Computed values

Co70B25W5 glass
functional: r²SCAN
remark: a learned potential made the glass
density: 9.12 g/cm³